First-principles data

LAK on r2SCAN geometries run on a-InGaZnO4 (cooling rate 270 K/ps), H atom (neighbours Zn at 1.67 Å (which has 4 O), Zn at 1.71 Å (4 O); nearest O at 2.46 and 2.60 Å) at interstitial H (charge -1; as H on metal; nearest metals Zn at 1.7 Å, Zn at 1.7 Å, Zn at 2.4 Å, Zn at 2.5 Å and Zn at 3.0 Å) (remark: such values missed their lab check, which had only other elements; a learned potential made the glass; usually not the lowest form at this charge; the sign means little, as η is near 1) finished: ²H NMR quadrupolar coupling parameter C_Q = -0.037 MHz, quadrupolar asymmetry parameter ηQ = 0.92